Simulation summary

Ba4Zr2SnPbO12 (space group I4/mmm) | PBE | E_mix (ref. Ba2ZrPbO6 and Ba2ZrSnO6, both P4/mmm): -1.255 meV per atom | Voigt–Reuss–Hill shear modulus: 82.19 GPa | aggregate Young's modulus Y (VRH): 204.8 GPa | highest Γ-point phonon frequency of the simulation cell: 741.6 cm-1